compound & case & theory & remark & ground-state q_Bader(Ti) [e] & Bader charge of Ti with the core hole (hole charge included) [e] \\
\hline
pristine TiN(100) & surface Ti atom (bonded to 5 N, and to Cl of the adsorbate; 0.1 Å below the adsorbate-free surface's top heavy atom) beside the adsorbed product of the step AlMe2Cl → AlMeCl* + Me*, coverage 0.86 × 10¹⁴ cm⁻² & r2SCAN on r2SCAN+rVV10 geometries & the program warned about the relaxation's electronic state; the product may have lower forms & 1.85 & 1.47 \\